Computed values

With HSE06, we obtain for Ta on Hf's site next to Y on Zr's site in HfZrO4 (Pc) (an ordered alloy, in its lowest form at each charge) (remark: not checked against measurements) a change in defect formation energy at -1.5% volumetric strain under hydrostatic deformation, charge state 0 of 61 meV, a change in defect formation energy at +1.5% volumetric strain under hydrostatic deformation, charge state 0 of -64 meV, a strain-induced shift in formation energy under -2% in-plane biaxial strain on (001), charge state q = 0 of 96 meV, a strain-induced shift in formation energy under +2% in-plane biaxial strain on (001), charge state q = 0 of -126 meV, a ΔE^f (q = 0, σ ∥ [100], ε = -1%) of 17 meV and a ΔE^f (q = 0, σ ∥ [100], ε = +1%) of -20 meV.

Calculations on a pair made of a substitutional Y impurity at the Hf site and the H interstitial (Y_Hf–Hᵢ) in monoclinic HfO₂ (most stable geometry for each charge state) with HSE06 (remark: not checked against measurements) yield a change in defect formation energy at -1.5% volumetric strain under hydrostatic deformation, charge state 0 of 130 meV, a change in defect formation energy at +1.5% volumetric strain under hydrostatic deformation, charge state 0 of -142 meV, a strain-induced shift in formation energy under -2% in-plane biaxial strain on (001), charge state q = 0 of 352 meV, a strain-induced shift in formation energy under +2% in-plane biaxial strain on (001), charge state q = 0 of -317 meV, a ΔE^f (q = 0, σ ∥ [100], ε = -1%) of 48 meV and a ΔE^f (q = 0, σ ∥ [100], ε = +1%) of -55 meV.

Calculations on a pair made of a substitutional Al impurity at the Si site and a C-on-Si antisite (AlSi–CSi) in 3C-SiC (most stable geometry for each charge state) with HSE06 (remark: a charge isn't stable at this strain; not checked against measurements) yield a hydrostatic strain-induced shift in formation energy for charge state q = +1 at ΔV/V = -1.5%, with EF at the valence band maximum of -64 meV, a formation energy relative to the unstrained crystal at -2% biaxial strain in the (001) plane, most stable orientation, defect charge +1, Fermi energy at the valence band edge of -115 meV, a formation energy relative to the unstrained crystal at +2% biaxial strain in the (001) plane, most stable orientation, defect charge +1, Fermi energy at the valence band edge of 193 meV and a change in defect formation energy at -1% strain under uniaxial stress along [110] for charge state +1, most favorable orientation, Fermi level at the VBM of 10 meV.